the reaction MoH2Cp2* → MoHCp2* + H* on Mo/N-terminated β-Mo2N(001) / rev-vdW-DF2 (remark: it probably has a faster way to split) / Mo-H distance in the transition state (breaking bond) 3.07 Å / magnitude of the transition state's imaginary frequency (rigid slab) 260 cm-1 / net Bader charge on the adsorbate in the transition state -1.31 e / zero-point correction to the forward barrier -0.09 eV
reaction MoH((CH3)3CN)2Cl* → Mo((CH3)3CN)2Cl* + H* on Mo(110) / rev-vdW-DF2 / Mo-H distance in the transition state (breaking bond) 2.54 Å / magnitude of the transition state's imaginary frequency (rigid slab) 424 cm-1 / net Bader charge on the adsorbate in the transition state -2.18 e / zero-point correction to the forward barrier -0.06 eV
MoH(a) → Mo(a) + H(a) step on a hexagonal MoSi$_2$(10-11) slab terminated by Si / rev-vdW-DF2 (remark: the barrier may be too low, as DFT didn't follow the whole path) / Mo-H distance in the transition state (breaking bond) 2.59 Å / magnitude of the transition state's imaginary frequency (rigid slab) 483 cm-1 / net Bader charge on the adsorbate in the transition state -0.26 e / zero-point correction to the forward barrier -0.04 eV
the reaction MoH2Cp2* + H* → MoHCp2* + H2* on Si-terminated Mo3Si(110) / rev-vdW-DF2 / Mo-H distance in the transition state (breaking bond) 2.02 Å / H-H distance in the transition state (forming bond) 1.26 Å / magnitude of the transition state's imaginary frequency (rigid slab) 607 cm-1 / net Bader charge on the adsorbate in the transition state -0.38 e / zero-point correction to the forward barrier -0.07 eV